Calculations on a Rh_Si center in 3C-SiC [F-43m, No. 216] (3C polytype, charge 0, spin 1/2, about C3v symmetry, nucleus: Si with 4 C at 1.86 to 1.89 Å, 3.12 Å from the atom with the most spin, mean of 3 alike) with HSE06 (remark: the isotropic part lacks core polarization) yield a ²⁹Si A-tensor principal component of least magnitude of -12.7 MHz, a middle principal silicon-29 HFC value by magnitude of -13.4 MHz and a largest-magnitude principal component of A(²⁹Si) of -17.1 MHz.